| Crystal | Symmetry | Method | Remark | RPBE adsorption energy difference ΔE_O − ΔE_CO [eV] |
|---|---|---|---|---|
| Al$_3$ZnZr$_2$ | R-3m | RPBE | −0.61 eV on another face | -0.16 |